{"compound": "Y2PdAu", "space_group": "Amm2", "method": "r2SCAN", "spectral extent of optical hyperbolicity [eV]": 0.00, "mean imaginary dielectric constant ε₂ due to interband transitions at wavelengths of 800 to 2500 nm": 38}
{"compound": "MgNi2As2", "space_group": "C2/m", "method": "r2SCAN", "reflectivity at 450 nm [%]": 46, "reflectivity at 550 nm [%]": 47, "reflectivity at 633 nm [%]": 49, "reflectivity at 650 nm [%]": 49}
{"compound": "IrPdIn2", "space_group": "P4/mmm, No. 123", "method": "r2SCAN", "imaginary part of the interband dielectric function at 0.5 eV": 20, "imaginary part of the interband dielectric function at 0.75 eV": 14, "imaginary part of the interband dielectric function at 1 eV": 12, "imaginary part of the interband dielectric function at 1.25 eV": 12, "imaginary part of the interband dielectric function at 1.5 eV": 11, "imaginary part of the interband dielectric function at 2 eV": 14}
{"compound": "Ti2Pt9Al", "space_group": "P4/mmm, No. 123", "method": "r2SCAN", "shear modulus [GPa]": 109, "Young's modulus (Y) [GPa]": 286, "Poisson's coefficient ν": 0.31, "mass per unit volume [g/cm3]": 17.4, "inverse volume compressibility [GPa]": 254, "universal anisotropy": 0.29}
{"compound": "TlScSn2Br8", "space_group": "P-1, No. 2", "method": "r²SCAN+rVV10", "E_hull [meV per atom]": 50, "atomisation energy per atom [eV atom⁻¹]": 3.30, "mass per unit volume [g/cm3]": 4.99, "DFT+SOC formation energy [eV atom⁻¹]": -1.169}
{"compound": "ZrTiSnC", "space_group": "P6_3mc, No. 186", "method": "r2SCAN", "imaginary part of the interband dielectric function at 3 eV": 15, "imaginary part of the interband dielectric function at 5 eV": 11}
{"compound": "Cs2Se2", "space_group": "Pbam, No. 55", "method": "r²SCAN+rVV10", "m*h,∥c [m0]": 0.48, "hole effective mass along the a axis [m0]": 3.0, "mh* along b [m0]": 5.0}
{"compound": "DyAu3Al7", "space_group": "R-3c, No. 167", "method": "r2SCAN", "unscreened Drude plasma energy [eV]": 3.62, "lowest principal unscreened plasma frequency [eV]": 2.39, "lowest plasmon energy ħω_pl [eV]": 15.62, "opaque-surface solar absorptance α_sol [%]": 43, "luminous transmittance T_lum for a 10 nm thin film [%]": 14, "spectral extent of optical hyperbolicity [eV]": 0.00}
{"compound": "Y2Au5Al8Si2", "space_group": "Cmmm, No. 65", "method": "r2SCAN", "ħω_p [eV]": 4.79, "root-mean-square Fermi velocity [×10⁵ m/s]": 6.99, "ρλ [×10⁻¹⁶ Ω m²]": 16.3, "smallest intraband plasma frequency [eV]": 3.16, "largest intraband plasma frequency [eV]": 5.57, "ρ × λ (best axis) [×10⁻¹⁶ Ω m²]": 12.8}
{"compound": "Na2Y2HfS6", "space_group": "C2/m, No. 12", "method": "r2SCAN", "Y 4d PDOS per atom integrated over occupied states": 1.8, "Hf 5d PDOS per atom integrated over occupied states": 2.5, "S 3p PDOS per atom integrated over occupied states": 4.8, "occupied S 3p band center relative to the valence band maximum [eV]": -1.73}
{"compound": "TiRhZn2", "space_group": "F-43m, No. 216", "method": "r2SCAN", "Re εr at 633 nm wavelength": 0.62, "Im(ε) at 633 nm": 27}
{"compound": "La2NiIrB2N2", "space_group": "P-4m2, No. 115", "method": "r2SCAN", "average Bader volume of La [Å^3]": 18.8, "average Bader volume of Ni [Å^3]": 11.7, "average Bader volume of Ir [Å^3]": 18.4, "average Bader volume of B [Å^3]": 5.7, "average Bader volume of N [Å^3]": 14.4}
{"compound": "Ag4GeTe4", "space_group": "Cmcm, No. 63", "method": "r²SCAN+rVV10", "density of states at the Fermi level [per eV per atom]": 0.054}
{"compound": "PdPtP", "space_group": "Pnma, No. 62", "method": "r2SCAN", "ħω_p [eV]": 3.37, "root-mean-square Fermi velocity [×10⁵ m/s]": 4.40, "ρλ [×10⁻¹⁶ Ω m²]": 20.3, "smallest intraband plasma frequency [eV]": 3.32, "largest intraband plasma frequency [eV]": 3.42, "ρ × λ (best axis) [×10⁻¹⁶ Ω m²]": 19.6}
{"compound": "FeMo2Te4", "space_group": "P1, No. 1", "method": "r²SCAN+rVV10", "Te 5p PDOS per atom integrated over occupied states": 4.2, "occupied Te 5p band center relative to the Fermi level [eV]": -3.15}
{"compound": "Rh2IrTe6", "space_group": "C2/m, No. 12", "method": "r2SCAN", "Rh 4d PDOS per atom integrated over occupied states": 8.3, "occupied Rh 4d band center relative to the Fermi level [eV]": -3.04, "Ir 5d PDOS per atom integrated over occupied states": 8.0, "occupied Ir 5d band center relative to the Fermi level [eV]": -3.59, "Te 5s PDOS per atom integrated over occupied states": 1.8, "occupied Te 5s band center relative to the Fermi level [eV]": -12.15}
{"compound": "BaMg2V2O8", "space_group": "R-3, No. 148", "method": "r²SCAN shifted to the HSE06 gap", "long-wavelength refractive index": 1.94, "ε∞": 3.78, "index of refraction at 589 nm": 1.99, "Δn(λ → ∞)": 0.050, "double refraction for 589 nm light": 0.054, "Abbe no.": 31}
{"compound": "C8H7NO3", "space_group": "Pc, No. 7", "method": "r²SCAN+rVV10", "conduction-band density-of-states effective mass [m0]": 4.9, "conduction band effective density of states Nc at 300 K [per cm³]": 2.7e+20, "energy separation between the two lowest conduction bands [eV]": 0.00, "mh [m0]": 8.5, "m*_DOS,h [m0]": 14, "Nv at 300 K [per cm³]": 1.4e+21}
{"compound": "MnAuZn", "space_group": "I4mm, No. 107", "method": "r²SCAN + SOC", "magnetic anisotropy energy density [MJ/m³]": -4.31, "MCA energy [meV per magnetic atom]": -1.3, "spin magnetization [T]": 1.08}
{"compound": "Ca2PdSn2", "space_group": "P4/mbm, No. 127", "method": "r2SCAN", "CIE L*": 78, "colour parameter a*": 4, "CIELAB b*": 2, "CIELAB chroma C*": 4}
{"compound": "Rb2Co2PaO6", "space_group": "Cm, No. 8", "method": "r²SCAN+U", "saturation magnetization [T]": 0.060}
{"compound": "ZnFe(PO4)2", "space_group": "P2_1/m, No. 11", "method": "r²SCAN+U", "elastic stiffness constant C44 [GPa]": 42.1, "elastic stiffness constant C55 [GPa]": 38.8, "elastic stiffness constant C66 [GPa]": 16.5, "elastic stiffness constant C15 [GPa]": 4.0, "elastic stiffness constant C25 [GPa]": -0.1, "elastic stiffness constant C35 [GPa]": 7.6}
{"compound": "Tl2AgCuSe4", "space_group": "I-4, No. 82", "method": "r²SCAN+rVV10", "volume-specific absorption cross-section σ_abs/V of a small sphere in H₂O (400–700 nm) [μm²/μm³]": 17, "volume-specific absorption cross-section σ_abs/V of a small sphere in H₂O (700–1350 nm) [μm²/μm³]": 6.6}
{"compound": "Ag3Sc(PO4)2", "space_group": "C2/m, No. 12", "method": "r²SCAN shifted to the HSE06 gap", "E_onset (direct absorption, α = 1/μm) [eV]": 4.05, "calculated blueshift of the absorption onset from the bandgap [eV]": 0.73, "E_onset (direct absorption, α = 10/μm) [eV]": 5.25, "optical absorption coefficient for vertical transitions at a wavelength of 589 nm [per μm]": 0.00, "ideal PCE at 0.5 μm absorber thickness (direct transitions only) [%]": 0.3}